Computed values

rock-salt LaTe (space group Fm-3m)
functional: GGA-PBE
DOS near EF (about ±0.2 eV): 0.597 states/eV per atom
average electron speed at the Fermi level: 8.048 10⁵ m/s
VRH shear modulus G: 20.20 GPa
Young's modulus (Voigt–Reuss–Hill average): 54.16 GPa
elastic modulus C11: 142.8 GPa
elastic modulus C12: 13.64 GPa

Fe2RhCo (space group Cmmm), +1.5% biaxial strain in the (100) plane
functional: GGA-PBE
DOS near EF (about ±0.2 eV): 0.806 states/eV per atom
spin polarisation in the vicinity of the Fermi level: -66.67 %
maximum atom-resolved spin moment: 3.015 Bohr magnetons

Cr3Si-type trimolybdenum silicide
functional: LDA
remark: doubtful
DOS near EF (about ±0.2 eV): 0.486 states/eV per atom

TaMo (space group Cmmm)
functional: PBE+SOC
DOS near EF (about ±0.2 eV): 0.724 states/eV per atom
average electron speed at the Fermi level: 6.408 10⁵ m/s

omega-phase titanium
functional: SCAN
DOS near EF (about ±0.2 eV): 0.820 states/eV per atom
average electron speed at the Fermi level: 2.302 10⁵ m/s

WSnSe4 (space group P-6m2)
functional: LDA
DOS near EF (about ±0.2 eV): 0.312 states/eV per atom

cubic Laves phase ZrV2, +2.4% biaxial strain in the (001) plane
functional: LAK
DOS near EF (about ±0.2 eV): 2.200 states/eV per atom

AgCuAl2 (space group P-6m2), +2% biaxial strain in the (10-10) plane
functional: BLYP
DOS near EF (about ±0.2 eV): 0.255 states/eV per atom

PbGe2C (space group P3m1)
functional: rev-vdW-DF2
DOS near EF (about ±0.2 eV): 0.485 states/eV per atom
average electron speed at the Fermi level: 6.843 10⁵ m/s

Pt3PdGeSi3 (space group Pm)
functional: rSCAN
DOS near EF (about ±0.2 eV): 0.234 states/eV per atom

Li2PtGa (space group F-43m)
functional: WC
DOS near EF (about ±0.2 eV): 0.348 states/eV per atom
average electron speed at the Fermi level: 8.446 10⁵ m/s

PtNiSi2 (space group Pmn21), +1.5% uniaxial strain along [010]
functional: RPBE
DOS near EF (about ±0.2 eV): 0.277 states/eV per atom